DFT results

crystal & space group & functional & plasma frequency [eV] & RMS Fermi velocity [×10⁵ m/s] & ρλ [×10⁻¹⁶ Ω m²] & lowest plasma frequency ω$_{p}$ [eV] & maximum Drude plasma frequency [eV] & ρλ product along the best axis [×10⁻¹⁶ Ω m²] \\
\hline
Sc$_{3}$RuAl$_{3}$Si$_{2}$ & #189 & r2SCAN & 2.17 & 3.72 & 39.3 & 1.93 & 2.59 & 27.7 \\
Cu$_{5}$Ga & #189 & r2SCAN & 8.06 & 10.6 & 8.26 & 7.58 & 8.94 & 6.87 \\
MgCuAu4 & C2/m & r2SCAN & 7.32 & 11.2 & 10.7 & 6.61 & 8.09 & 8.98 \\
YTi$_{2}$Co$_{9}$ & #166 & r2SCAN & 2.81 & 1.99 & 16.5 & 2.75 & 2.94 & 15.6 \\
RuPt$_{6}$Zn & #123 & r2SCAN & 5.26 & 4.47 & 9.00 & 4.73 & 5.51 & 8.24 \\
Ca$_{3}$Mg$_{4}$Ge$_{4}$ & #71 & r2SCAN & 1.27 & 3.54 & 114 & 0.70 & 1.48 & 86.4 \\
YHfRh & #74 & r2SCAN & 3.45 & 3.50 & 15.3 & 3.19 & 3.59 & 14.4 \\
Mg$_{3}$AgGa$_{2}$ & #123 & r2SCAN & 8.37 & 13.0 & 9.57 & 7.53 & 8.76 & 8.94 \\